With r2SCAN+rVV10, we obtain for Ni2In-type Rb2S a hole effective mass in the ab plane of 1.9 m_0 and a c-axis hole effective mass of 0.50 m_0. With r2SCAN+U, we obtain for Al1 Fe1 K1 Mg2 O12 Si3 (P1, triclinic) an effective mass of holes in the a direction of 1.5 m_0.